Computed values

compound; symmetry; system; method; remark; electron work function [eV]
NiAl4; I4/mmm; (110) surface, 5.9 Å film; HSE06; -; 4.51
Pd4NiIn5; #123; (110) face, t_film = 6.8 Å; PBEsol; -; 4.51
Pt3Pd2Ga; #12; (010) face, t_film = 8.4 Å; HSE06; -; 5.02
RhTeS2; R-3m; (11-20) surface, 7.1 Å film; HSE06; -; 5.19
CaMgSb2; #59; (100) face, t_film = 10.9 Å; HSE06; doubtful; 4.14
La6P5S; #12; (010) face, t_film = 12.6 Å; r2SCAN; -; 2.90
TaW2Mo; -; (010) film, about 11 Å thick (on the ordered crystal's own axes), with Nb for the outermost Mo; HSE06; -; 4.82
Y5PdIn4; #123; (101) face, t_film = 10.3 Å; PBEsol; -; 3.59